Simulation summary

Within DFT (PBEsol), the (100) surface plane of LaSi2TaO8 (I-4m2, #119) (10.3 Å film) is found to have a surface energy per unit area of 0.50 J/m².
The (100) surface plane of Li2AgF6 (P4_2/mnm, #136) (7.1 Å film) was studied in SevenNet-0 (machine-learned potential), where its surface energy per unit area equals 0.26 J/m².
The (100) surface plane of lautite (CuAsS) (Pnma, #62) (5.6 Å film) was studied in DFT (PBEsol), where its surface energy per unit area equals 0.49 J/m².
Within PET-MAD-S 1.6 (machine-learned potential), the (010) surface plane of ordered GaAs0.8Sb0.2 (Cm, #8) (8.3 Å film) is found to have a surface energy per unit area of 0.63 J/m².
Within DFT (PBEsol), the (100) surface plane of tetragonal HfO2 (7.1 Å film) is found to have a surface energy per unit area of 1.20 J/m².
Within r2SCAN meta-GGA, the (001) surface plane of AgCu6 (C2/m, #12) (5.7 Å film) is found to have a surface energy per unit area of 1.91 J/m².
When Si (Fd-3m) is measured, the surface energy is 1.81 J/m² (single crystal, (110) face, double cantilever beam). Within rSCAN, the (110) surface plane of Si-II (21.9 Å film) (remark: doubtful: it includes the strain energy of another functional's geometry) is found to have a surface energy per unit area of 1.18 J/m².
The (100) surface plane of HfGeO4 (Cmmm, #65) (16.5 Å film) was studied in r2SCAN meta-GGA, where its surface energy per unit area equals 1.15 J/m².
Within DFT (PBE), the (100) surface plane of In6Al (C2/m, #12) (17.5 Å film) is found to have a surface energy per unit area of 0.32 J/m².
Within PET-MAD-S 1.6 (machine-learned potential), the (11-20) surface plane of InAlPAs (P3m1, #156) (8.2 Å film) is found to have a surface energy per unit area of 0.63 J/m².
The (100) surface plane of ordered CdS0.5Se0.5 (Pmn2_1, #31) (4.2 Å film) was studied in PET-OMAD-S (machine-learned potential), where its surface energy per unit area equals 0.30 J/m².
Within SevenNet-l3i5 (machine-learned potential), the (10-11) surface plane of ZrCo6Ge6 (P6/mmm, #191) (11.5 Å film) is found to have a surface energy per unit area of 1.28 J/m².